Q: What does SCAN+rVV10 give for the (010) surface plane of ZnCdMgSe3 (No. 44) (film thickness 4.2 Å) (remark: doubtful: it includes the strain energy of another functional's geometry)?
A: The surface energy σ is 0.44 J/m^2.

Q: What does HSE06 give for Rh_Sn in stannite-type copper zinc tin sulphide (site fraction 1/5) (remark: doubtful: a missing or small moment may come from starting with too little spin, or none)?
A: The calculated largest spacing between adjacent energy levels near the Fermi level is 0.842 eV and the calculated energy of the lowest unoccupied state relative to the highest occupied state is 0.000 eV.